[PBE0-D3(BJ)] gas-phase reaction TaCl4(NHEt) → TaCl4 + NHEt: R(Ta-N_LG) in the reactant, LG = leaving group = 1.929 Å, Σ(Wiberg-Mayer bond orders) to the leaving ligand = 1.19, relaxed force constant of the breaking bond = 389 N/m, Q_Bader(L), L = leaving ligand, reactant geometry = -0.37 e, electronic dissociation energy to unrelaxed fragments = 424 kJ/mol
[r²SCAN ΔSCF on r²SCAN+rVV10 geometries] bixbyite-phase Y2O3(111) after hydroxylation, with 3.1 OH/nm² in bridging positions, surface Y atom (bonded to 5 O, and to 2 C of the adsorbate; 1.6 Å below the adsorbate-free surface's top heavy atom) beside the adsorbed product of the step OH* + aniline → NHPh* + H2O, coverage 0.52 per nm² (remark: its lab check passed, but had no case like this; its calibration, in a metal, may not carry over; the product may have lower forms; less sure for a transition metal in a compound): yttrium 3d5/2 ionisation energy referred to the adsorbate-free surface's vacuum level after calibration against a single measured line = 160.13 eV
[HSE06 on r²SCAN geometries] low-density a-InGaZnO4 (ρ = 4.75 g/cm³), In atom (bonded to 6 O; 3.63 Å from the defect) at an O vacancy holding one H (charge -1; as H on metal; the missing O was bonded to 2 Ga and 1 Zn; nearest metals Zn at 1.7 Å, Ga at 1.7 Å, Ga at 2.9 Å, Ga at 3.5 Å and In at 3.8 Å) (remark: such values missed their lab check, which had only other elements; a learned potential made the glass; metals trap two of the electrons, and in HSE06 such forms are almost never as stable as charge +1; the sign means little, as η is near 1): ¹¹⁵In quadrupole coupling C_Q (eQV_zz/h) = -241 MHz
[PBE0-D3(BJ)/SMD//B3LYP-D4] the aqueous cleavage of the Ge-O bond of Ge(OH)3-OSiH3 (a cluster model of SiGe's oxide) by H2PO4⁻, 3 further explicit waters, etchant at 1 mol/L, an alternative to the lowest path found, associative path (remark: this method missed its lab check): Δ‡G at 25 °C (greatest increase from the reactants or any preceding local minimum) = 37.1 kJ/mol